compound, symmetry, system, method, remark, result
reactant complex of the gas-phase ligand exchange Ni(acac)2 + SiH3N(CH3)2 → Ni(N(CH3)2)(acac) + SiH3OC(CH3)(CHC(CH3)(O)), -, triplet; acac: acetylacetonate, r2SCAN-D4//ωB97X-D3(BJ), not checked against measurements; a ground state's spin is unsure, H − H(separated reactants) at 298 K -75.6 kJ mol⁻¹
α-alumina, -, "chromium on the aluminum site, charge +2, spin 1/2, about C1 symmetry", r2SCAN on HSE06 geometries, -, total aluminum spin population 0.02 electrons; total chromium spin population 1.13 electrons; total oxygen spin population -0.15 electrons
wurtzite ZnO, P63mc, "N on O's site next to a vacancy of Zn, net spin 1 μB at charge 0 and 2 μB at charge -1, in a metastable form at charge 0", r²SCAN, one charge is never the lowest (negative U); may be a broken-symmetry spin state; such energies were too low in their lab check, "vertical PL energy, conduction band electron captured by the defect at q = 0 0.82 eV; vertical optical ionization energy, hole to the valence band, initial charge state 0 0.44 eV"
Al8SbAs7, "F-43m, No. 216", "palladium on the aluminum site, an ordered alloy, on the 16e site with 3 As + 1 Sb neighbours at a mean 2.49 Å, with the pure elements as reservoirs", r2SCAN with HSE06 band edges, a lower state may be missing; not checked against measurements, formation energy for E_F in the middle of the band gap 2.12 eV; favoured charge state with the Fermi energy at the middle of the band gap 0.00 e